DFT results

| Crystal | Symmetry | Case | Theory | Remark | Result |
|---|---|---|---|---|---|
| monoclinic ZrO2 | P21/c | N on O's site next to Sr on Zr's site, charge -1, on the O site with 3 Zr at 2.05 to 2.16 Å | r2SCAN | - | Bader charge of Zr (one atom 2.4 Å from the defect's centre) 2.56 e; Bader charge of O (one atom 2.5 Å from the defect's centre) -1.29 e; Bader charge of Zr (one atom 2.6 Å from the defect's centre) 2.58 e; Bader charge of O (mean over 2 atoms 2.7 Å from the defect's centre, the lower in value of 2 sorts there) -1.31 e; Bader charge of O (one atom 2.7 Å from the defect's centre, the higher in value of 2 sorts there) -0.98 e; Bader charge of O (mean over 2 atoms 3.0 Å from the defect's centre) -1.33 e |
| an extra Zr atom in amorphous Ta39Al14N47 | - | relaxed from the largest voids, mean over sites | r2SCAN | a learned potential made the glass | Bader charge of Zr (at the easiest hop's saddle) 1.98 e; Bader volume of Zr (at the easiest hop's saddle) 12.2 Å³; magnetic moment of Zr (at the easiest hop's saddle) 0 μB; distance from Zr to its nearest atom (at the easiest hop's saddle) 2.10 Å |
| ordered Hf0.5Zr0.5O2 | No. 7 | O interstitial neighboring a Ta substitutional on Hf, polar orthorhombic phase, Hf and Zr in alternate (001) planes, charge +1, on the O site with 2 Zr at 2.04 to 2.16 Å and 1 Hf at 2.13 Å | r2SCAN | - | Bader charge of Zr (one atom 2.7 Å from the defect's centre) 2.66 e; Bader charge of Zr (one atom 2.9 Å from the defect's centre) 2.67 e; Bader charge of O (mean over 2 atoms 3.2 Å from the defect's centre) -1.31 e; Bader charge of O (one atom 3.3 Å from the defect's centre) -1.34 e; Bader charge of O (one atom 3.4 Å from the defect's centre) -1.31 e; Bader charge of Hf (one atom 3.5 Å from the defect's centre) 2.68 e |
| α-cristobalite SiO2(101) with 4.9 single silanols per nm² | - | Zr atom (in C9H17N2O3Zr; bonded to 2 N and 3 C, and to O of the surface) of the adsorbed product of the step O-Zr(C5H5)(NMe2)2* + O3 → O-Zr(NMe2)2(C5H5O3)* (earlier: ZrCp(NMe2)3 binds at O-H and loses NMe2 as HNMe2), coverage 0.61 per nm² | r2SCAN on r2SCAN+rVV10 geometries | the product may have lower forms | Bader charge of Zr (ground state) 2.30 e; Bader charge of Zr (with the core hole, counting its charge) 2.19 e; adsorbate's gain of Bader electrons with the core hole (which overstates the charge transfer) 0.18 |
| La2O3(0001) (hexagonal, hydroxylated, 10.0 OH/nm²) | - | Zr atom (in C4H12N2Zr; bonded to 2 N, and to 3 O of the surface) of the adsorbed product of the step O-H* + O-Zr(NMe2)3* → (O)2Zr(NMe2)2* + HNMe2 (earlier: Zr(NMe2)4 binds at O-H and loses NMe2 as HNMe2), coverage 0.83 per nm² | r2SCAN on r2SCAN+rVV10 geometries | one of several forms of this termination; the surface is metastable, as it has a lower form; the product may have lower forms; a little less sure, as it converged slowly | Bader charge of Zr (with the core hole, counting its charge) 2.46 e; adsorbate's gain of Bader electrons with the core hole (which overstates the charge transfer) 0.53 |